When a surface In atom (bonded to 6 O; 1.7 Å below the adsorbate-free surface's top heavy atom) beside reacted HCl (split into Cl (on In) and H (on O)) on hydroxylated bixbyite In2O3(111) substrate with 3.4 × 10¹⁴ bridging OH groups/cm² (0.56 nm⁻² coverage) is calculated with PBEsol ΔSCF on r²SCAN+rVV10 geometries (remark: its lab check passed, but had no case like this; other products may be lower), the ΔBE(In 3d5/2) vs. the substrate peak is 0.37 eV.